DFT results

r2SCAN predicts that the (111) face of Li-Pd-Bi compound LiPdBi (F$\bar{4}$3m, cubic) has a surface energy of 0.67 J/m².